DFT results

bare TiO2 anatase (101) surface, surface Ti atom (bonded to 5 O, and to F of the adsorbate; 0.7 Å below the adsorbate-free surface's top heavy atom) beside intact adsorbed XeF2, coverage 0.86 per nm² by HSE06 ΔSCF on r2SCAN+rVV10 geometries (remark: its lab check passed, but had no case like this; at best metastable, as a reacted form is lower; less sure for a transition metal in a compound) -> core-level Ti 2p3/2 binding-energy shift (relative to the substrate's own line) 0.03 eV
clean (001)-oriented C54 TiSi2 surface, surface Ti atom (bonded to 8 Si, and to N of the adsorbate; 0.2 Å above the adsorbate-free surface's top heavy atom; one of 2 alike) beside intact adsorbed ZrCp(NMe2)3, coverage 0.64 per nm² by r2SCAN ΔSCF on r2SCAN+rVV10 geometries (remark: its lab check passed, but had no case like this; the thin slab distorts; the surface is metastable, as it has a lower form; at best metastable, as a reacted form is lower) -> core-level Ti 2p3/2 binding-energy shift (relative to the substrate's own line) 0.79 eV, initial-state part of the Ti 2p3/2 shift (relative to the substrate's own line) 1.13 eV, final-state (screening) part of the Ti 2p3/2 shift (relative to the substrate's own line) -0.34 eV